Computed values

rev-vdW-DF2 gives an ordered monolayer of the carboxylic acid C13H23F3O2 (R-COOH → RCOO* + ½ H2, R = 12,12,12-trifluorododecyl) on clean NiAl(110) (4.33 molecules per nm², 1 per cell) (remark: this kind of calculation missed its lab check; such tilts were far too large) a tilt angle of the tails relative to the surface normal of 39 deg.
rev-vdW-DF2 predicts that an ordered monolayer of the thiol C12H26S (R-SH → RS* + ½ H2, R = dodecyl) on adsorbate-free Nb(110) surface (4.34 molecules per nm², 1 per cell) (remark: this kind of calculation missed its lab check; such tilts were far too large) has a tilt angle of the tails relative to the surface normal of 38 deg.
rev-vdW-DF2 gives an ordered monolayer of the phosphonic acid C6H6F9O3P (R-PO(OH)2 → RPO3H* + ½ H2, R = 1H,1H,2H,2H-perfluorohexyl) on adsorbate-free Au(111) surface (2.75 molecules per nm², 1 per cell) (remark: this kind of calculation missed its lab check; such tilts were far too large; without the herringbone reconstruction) a tilt angle of the tails relative to the surface normal of 55 deg.
rev-vdW-DF2 gives an ordered monolayer of the carboxylic acid C11H5F17O2 (R-COOH → RCOO* + ½ H2, R = 1H,1H,2H,2H-perfluorodecyl) on adsorbate-free W(110) surface (3.54 molecules per nm², 1 per cell) (remark: this kind of calculation missed its lab check; such tilts were far too large; a carboxylate has bent over, and binds through its carbon too) a tilt angle of the tails relative to the surface normal of 27 deg.